* rhombohedral double perovskite Ba2BiSbO6: r²SCAN total (electronic + ionic) dielectric constant 30.7
* FeNi3 in P63/mmc, No. 194: r²SCAN percent expansion of the a axis for 1% volume expansion 0.33, % change in c per 1% change in cell volume 0.34